DFT results

At the r2SCAN+rVV10 level, rhombohedral CsPt<sub>2</sub>Te<sub>3</sub> [R-3m] (elements: metals) shows a minimum anti-site pair energy of 2.94 eV.

According to r²SCAN, Mg2Co12Ni8AlB6 [F-43m] has a K<sub>0</sub> of 203 GPa.

According to r2SCAN+U, a neutral Ni vacancy in Ni8MnO9 [P-31m] has a total magnetic moment difference (cell with one vacancy minus perfect cell) of 4 μB.

According to PBEsol, a (11-21) slab of hexagonal CaRh<sub>3</sub>Zn<sub>2</sub> [P6/mmm] has an E<sub>surf</sub> of 1.53 J m⁻².

According to r2SCAN+rVV10, HfSn2F8 [C2/m] has a magnetization M of 0.00 Bohr magnetons per atom.

At the r2SCAN+rVV10 level, monoclinic SnIrTe [P2<sub>1</sub>/c] (anion: Te) shows a ΔE<sub>hydrolysis</sub> (to H<sub>2</sub>Te) of 1.33 eV per H₂O.

According to r2SCAN+rVV10, Ag3InF6 [P21/c] has a volume per atom of 14.3 A^3/atom.

According to r²SCAN, cubic ZrPt<sub>6</sub>Sn [Fm-3m] has a shear modulus of 85 GPa and a Young's modulus of 227 GPa.

At the r2SCAN+rVV10 level, CsKC4Bi3Se [Pm] shows a density of 5.29 g/cm3, an E<sub>hull</sub> (compound itself excluded from the hull) of 149 meV per atom, an energy of cohesion of 4.54 eV/atom and an electronic density of states at the Fermi level N(E<sub>F</sub>) of 0.15 per eV per atom.

According to r2SCAN+rVV10, monoclinic AgCuMgSiTe<sub>3</sub>Se [Pc] has a volume per atom of 27.5 A^3/atom.

At the r²SCAN level, tetragonal MnPt<sub>3</sub> [I4/mmm] shows a formation energy of -0.44 eV/atom.

According to r²SCAN, monoclinic Ta<sub>29</sub>AsN<sub>50</sub> [Cm] has a density of 9.80 g/cm3, an E<sub>hull</sub> (compound itself excluded from the hull) of 31 meV per atom and an energy of cohesion of 7.11 eV/atom.

At the r²SCAN level, trigonal BeCN<sub>2</sub> [P-3c1] shows a density of 1.74 g/cm3 and an energy of cohesion of 5.82 eV/atom.

According to r²SCAN, the (11-20) surface of VRu2Os3 [P-62m] has an E<sub>surf</sub> of 3.01 J m⁻².

According to HSE06, Zn4PSe2I [I-42m] has a calculated bandgap energy of 2.30 eV.

At the r²SCAN level, a (001) slab of monoclinic Co<sub>3</sub>Ni<sub>2</sub>Ga [C2/m] shows a work function φ of 4.82 eV.